Calculated properties

| crystal | space group | functional | ΔEf [eV/atom] |
|---|---|---|---|
| rhombohedral ScYLi₂CO₂ | R3m | r2SCAN | -2.0 |
| Sr2Pb | C2/m | r2SCAN | -0.7 |
| HoCo3B2 | P6/mmm | r2SCAN | -0.4 |
| rhombohedral Ca₂Ti₃O₈ (calcium titanium oxide) | R3̄m | PBE0 | -3.2 |